orthorhombic C8H6N2O3S in No. 19
functional: r2SCAN+rVV10
Vzz(S): -18.6 ×10²¹ V/m²
S quadrupolar asymmetry parameter ηQ: 0.12
modulus of the sulfur nuclear quadrupole coupling e²Qq/h: 31.1 MHz
maximum sulfur nuclear quadrupole resonance (NQR) frequency: 15.6 MHz

orthorhombic Ga2Se4Sr in No. 66
functional: r2SCAN+rVV10
shear elastic modulus: 22.5 GPa
Young's modulus (Y): 55.8 GPa
transverse contraction ratio: 0.24
ρ_calc: 4.85 g cm⁻³
modulus of hydrostatic compression: 35.1 GPa
Ranganathan–Ostoja-Starzewski anisotropy index: 0.41

monoclinic Ag3Br7Zr in No. 8
functional: r2SCAN+rVV10
energy above the convex hull: 49 meV atom⁻¹
atomisation energy per atom: 3.26 eV per atom
ρ_calc: 5.00 g cm⁻³

CaCo2B2N in I4/mmm
functional: r2SCAN
total magnetic moment per atom: 0.00 μ_B/atom

Sr2Pd2Sn3 in C2/m
functional: r2SCAN
bulk modulus B0: 56 GPa

Cs2BiTe3 in Cmcm
functional: r2SCAN+rVV10
electronic density of states at the Fermi level N(EF): 0.11 per eV per atom

NaPdPaTe3 in Cmcm
functional: HSE06
calculated Eg^dir: 1.04 eV
calculated Eg^SOC: 0.83 eV
calculated direct band gap with SOC: 1.03 eV

trigonal F6KReTl in No. 163
functional: r2SCAN
VB effective density of states at 300 K: 2.1e+20 cm^-3
spacing between the uppermost valence band and the next one of like spin: 0.02 eV
separation of the valence-band edges of the two spin channels: 2.40 eV

monoclinic BSSe2Tl3 in No. 11
functional: r2SCAN+rVV10
energy above the convex hull: 20 meV atom⁻¹
atomisation energy per atom: 3.54 eV per atom
ρ_calc: 7.30 g cm⁻³
SOC-corrected formation energy: -0.361 eV per atom

KH in Fm-3m
functional: r2SCAN
⟨V_Bader⟩(K): 24.1 Å^3
⟨V_Bader⟩(H): 21.1 Å^3

cubic AgCaSnSr in No. 216
functional: r2SCAN
bare Drude plasma energy: 3.79 eV
lowest plasmon excitation energy: 10.94 eV
onset of interband transitions: 0.34 eV
−Re(ε)/Im(ε) at a wavelength of 633 nm: 0.15
solar-weighted absorptance of an optically thick sample: 48 %
luminous transmittance of a 10 nm thick film: 32 %

monoclinic MoNb3Ta6 in No. 11
functional: r2SCAN
elastic stiffness constant C44: 59.7 GPa
elastic stiffness constant C55: 59.8 GPa
elastic stiffness constant C66: 55.1 GPa
elastic stiffness constant C15: 5.8 GPa
elastic stiffness constant C25: -6.9 GPa
elastic stiffness constant C35: -0.8 GPa